Computed values

Crystal  Space group  System  Method  Remark  Formation energy [eV]
Rb2CdSn  Cmcm  neutral Cd vacancy, 32-atom cell, from the pure elements  r²SCAN+D3(BJ)  doubtful: it includes the strain energy of another functional's geometry  1.54